Calculations on the N_Te defect in BiSbTe3 (space group P2/m, No. 10) (defect on 2n (0.28, 0.5, 0.36), at its most favourable allowed chemical potentials) with r2SCAN+rVV10 with HSE06 band edges yield a formation energy with Fermi level in mid gap of 2.98 eV.